DFT results

Crystal, Space group, Method, Remark, Bulk over shear modulus, Longitudinal sound speed [km/s], Transverse sound speed [km/s], Mean sound speed [km/s], Debye temperature [K], Minimum lattice thermal conductivity [W/(m K)]
tetragonal Ca₂Ga₄IrNi₃, P4̄m2, r2SCAN, "metallic, and in good metals electrons carry most of the heat", 3.21, 4.54, 2.13, 2.40, 279, 0.75